Simulation summary

We ran rVV10 on TaNb₃S₈ in No. 164 and found that its elastic constant C33 is 53.21 GPa, its elastic constant C44 is 14.38 GPa, its frequency of the highest optical mode at Γ in the computed cell is 370.8 cm-1, its ΔE_mix vs. P3̄m1 TaS₂ and P3̄m1 NbS₂ is -2.151 meV atom⁻¹ and its ν (Hill average) is 0.237.

We ran DFT-PBEsol on InBP₂ in No. 156 and found that its elastic constant C33 is 259.2 GPa and its elastic constant C44 is 40.28 GPa.

When Nb₅C₂N₃ in No. 187 is calculated with DFT-PBEsol, the elastic constant C33 is 803.4 GPa, the elastic constant C44 is 146.5 GPa and the ν (Hill average) is 0.256.

When Nb₂CO in No. 187 is calculated with DFT-PBE, the elastic constant C33 is 587.3 GPa and the elastic constant C44 is 160.8 GPa.

When ScCu₂N₂Cl in No. 187 is calculated with DFT-PBEsol, the elastic constant C33 is 288.8 GPa, the elastic constant C44 is 32.99 GPa, the ν (Hill average) is 0.342, the polycrystalline longitudinal sound velocity is 6.212 km/s, the polycrystalline shear wave velocity is 3.048 km/s and the θ_D from elastic constants is 438.4 K.

We ran DFT-PBEsol on CaYAsS in No. 123 and found that its elastic constant C33 is 162.7 GPa and its elastic constant C44 is 38.64 GPa.

We ran DFT-PBEsol on Mo₃CrN₄ in No. 187 and found that its elastic constant C33 is 829.5 GPa, its elastic constant C44 is 225.3 GPa, its ν (Hill average) is 0.250, its polycrystalline longitudinal sound velocity is 8.789 km/s, its polycrystalline shear wave velocity is 5.072 km/s and its θ_D from elastic constants is 796.4 K.

We ran PBE+D3 on Cd₂HgSeTe₂ in No. 156 and found that its elastic constant C33 is 65.32 GPa, its elastic constant C44 is 10.61 GPa and its ν (Hill average) is 0.368.

We ran DFT-PBEsol on LaSi₂TaO₈ in No. 119 and found that its elastic constant C33 is 452.3 GPa, its elastic constant C44 is 59.73 GPa, its ν (Hill average) is 0.336, its polycrystalline longitudinal sound velocity is 6.979 km/s, its polycrystalline shear wave velocity is 3.470 km/s and its θ_D from elastic constants is 510.1 K.

When Ga3Al2As3Sb2 in I-4m2 is calculated with DFT-PBE, the elastic constant C33 is 87.55 GPa, the elastic constant C44 is 42.78 GPa, the ν (Hill average) is 0.241, the H_V (empirical estimate) is 5.217 GPa, the polycrystalline longitudinal sound velocity is 4.672 km/s and the polycrystalline shear wave velocity is 2.729 km/s.

We ran DFT-PBEsol on AuCuSn₂ in No. 187 and found that its elastic constant C33 is 169.9 GPa and its elastic constant C44 is 42.56 GPa.

When TiNbAlC in P63mc is calculated with DFT-PBE, the elastic constant C33 is 272.4 GPa, the elastic constant C44 is 124.8 GPa, the ν (Hill average) is 0.208, the polycrystalline longitudinal sound velocity is 7.729 km/s, the polycrystalline shear wave velocity is 4.691 km/s and the θ_D from elastic constants is 636.2 K.